Simulation summary

HSE12 predicts that rhombohedral Ti<sub>2</sub>V<sub>3</sub>Mn (space group R-3m) has a calculated band gap of 0.00 eV.
GGA-PBEsol predicts that monoclinic Hg<sub>2</sub>Cu<sub>3</sub> (space group C2/m) (remark: without LO-TO splitting) has a highest zone-center phonon of 200 cm-1.
OFR2 gives cubic AlNbO<sub>4</sub> (space group F-43m) a volume of 23.6 Å³/atom.
HSEsol+SOC predicts that TaNbMo2 (space group Fm-3m) has a calculated band gap of 0.00 eV.
GGA-PBEsol gives orthorhombic AlInAsBi (space group Pmm2) a lowest optical phonon at the zone centre (negative if imaginary) of 37.19 cm⁻¹.
HSEsol gives cubic Rb<sub>2</sub>MgCdF<sub>6</sub> (space group Fm-3m) (+2.25% (001) biaxial strain, out-of-plane dimension fixed) a calculated smallest direct gap of 6.963 eV.
rev-vdW-DF2 gives hexagonal HfNiP (space group P-6m2) a volume of 14.3 Å³/atom.
B3LYP predicts that tetragonal Na<sub>2</sub>ZnSnS<sub>4</sub> (space group I-42m) has a bulk modulus of 37 GPa.
HSE predicts that ZrNbSn (space group I4/mmm) (+3% biaxial strain in the (110) plane) (remark: without LO-TO splitting) has a highest zone-center phonon of 232 cm-1.
r2SCAN+rVV10 gives triclinic K<sub>4</sub>PtP<sub>2</sub>S<sub>8</sub> (space group P-1) a calculated band gap of 2.30 eV.
PET-OMat-S (machine-learned potential) predicts that rhombohedral Ga<sub>3</sub>AlP<sub>3</sub>Sb (space group R3m) has a shear modulus (Hill average) of 37.65 GPa, a Young's modulus (Hill average) of 94.27 GPa, an elastic constant C11 of 112.4 GPa, an elastic constant C12 of 37.23 GPa, an elastic constant C13 of 33.23 GPa and an elastic constant C33 of 140.2 GPa.
LDA predicts that cubic Nb<sub>6</sub>BiSb (space group Pm-3) has a transverse speed of sound in a polycrystal of 2.869 km/s, an elastic Debye temperature of 365.4 K and an energy of mixing from Nb3Sb and Nb3Bi in the Pm-3n structure of 3.610 meV/atom.
MACE-MPA-0 (machine-learned potential) gives trigonal Ca<sub>2</sub>GdO<sub>3</sub> (space group P-3m1) (remark: not the ground state) a lowest optical phonon at the zone centre (negative if imaginary) of 92.96 cm⁻¹.
PET-OMAD-S+D3(BJ) (machine-learned potential) gives hexagonal BaCdOS (space group P6<sub>3</sub>mc) a lowest optical phonon at the zone centre (negative if imaginary) of 49.00 cm⁻¹, a mean lattice thermal conductivity at 300 K of 3.697 W/(m K), a lattice thermal conductivity across the c axis at 300 K of 3.957 W/(m K), a lattice thermal conductivity along the c axis at 300 K of 3.177 W/(m K) and a mean lattice thermal conductivity at 300 K with a single isotope of each element of 3.731 W/(m K).
SCAN+rVV10 gives rhombohedral CaBi<sub>2</sub>SnO<sub>6</sub> (space group R3) a volume of 14.6 Å³/atom.
mBJ predicts that ScGaAl2N4 (space group Pm) (at 8 GPa) has a calculated band gap of 4.41 eV.
r²SCAN predicts that monoclinic Mg<sub>4</sub>Cu<sub>3</sub>AgAl<sub>4</sub> (space group P2/m) has a density of 4.305 g/cm³, a mean distance to the nearest neighbour of 2.659 Å, a lattice constant a of 5.226 Å, a lattice constant b of 5.240 Å, a lattice constant c of 7.095 Å and a β of the conventional cell of 91.03 °.
BEEF-vdW gives Pt2S3Te (space group P3m1) (+3% biaxial strain in the (0001) plane, other dimensions held) (remark: doubtful: it relaxed to a cell whose proportions differ from the given one's by over 8%) a calculated smallest direct gap of 0.723 eV.
DD-r2SCANH predicts that rhombohedral Na<sub>2</sub>ScO<sub>6</sub>I (space group R-3) has a calculated smallest direct gap of 5.964 eV.
r²SCAN gives triclinic Ag<sub>2</sub>AlBTe<sub>3</sub>Se (space group P1) a formation energy of -0.20 eV/atom.
optB88-vdW predicts that trigonal Hf<sub>2</sub>ZrSeTe<sub>5</sub> (space group P3m1) (2 GPa) has a density of states within about 0.2 eV of the Fermi level of 0.233 states/eV per atom.
PBEsol+U predicts that orthorhombic Mg<sub>4</sub>BeSe<sub>2</sub>Te<sub>3</sub> (space group Imm2) (remark: doubtful) has a hole mass (harmonic mean over directions) of 0.478 m_e.
GGA-PBEsol gives monoclinic WP<sub>4</sub> (space group C2/m) a bulk modulus of 154 GPa.
GGA-PBEsol predicts that YScSi2 (space group Amm2) (on the lattice of YScGe2) (remark: without LO-TO splitting) has a highest zone-center phonon of 338 cm-1.